Calculated properties

With DFT (PBE), we obtain for Pd2CuIn [P-6m2] a D(E) averaged from about 0.2 eV below to about 0.2 eV above EF of 0.421 states/eV per atom and a Fermi velocity averaged over the Fermi surface of 6.158 10⁵ m/s.
Calculations on B2 PdCu with r2SCAN meta-GGA (remark: doubtful) yield a D(E) averaged from about 0.2 eV below to about 0.2 eV above EF of 0.576 states/eV per atom.
With optB88-vdW, we obtain for Ga2Se3 [C2/m] a D(E) averaged from about 0.2 eV below to about 0.2 eV above EF of 0.112 states/eV per atom.
With DFT (PBE), we obtain for Cu2 Nb1 Ti1 [P-6m2] a D(E) averaged from about 0.2 eV below to about 0.2 eV above EF of 1.066 states/eV per atom.
Calculations on Ca3 Ge1 N1 [Pm-3m] with DFT (PBEsol) yield a D(E) averaged from about 0.2 eV below to about 0.2 eV above EF of 0.742 states/eV per atom, a GH of 40.64 GPa, a Hill-averaged Young's modulus of 99.52 GPa, a second-order elastic constant C11 of 108.0 GPa, a second-order elastic constant C12 of 36.29 GPa and a second-order elastic constant C44 of 44.20 GPa.
With DFT-LDA, we obtain for La1 Ni2 P2 [I4/mmm] a D(E) averaged from about 0.2 eV below to about 0.2 eV above EF of 0.366 states/eV per atom.
Calculations on D022 niobium trialuminide with DFT (PBE) yield a D(E) averaged from about 0.2 eV below to about 0.2 eV above EF of 0.132 states/eV per atom.
Calculations on Ir1 Sn2 [Fm-3m] with WC yield a D(E) averaged from about 0.2 eV below to about 0.2 eV above EF of 0.439 states/eV per atom.